According to r2SCAN, GaScO3 in R-3 has a magnetization M of 0.00 Bohr magnetons per atom. At the vdW-DF3-opt2 level, FeOCl-type zirconium nitride iodide shows a magnetization M of 0.00 Bohr magnetons per atom.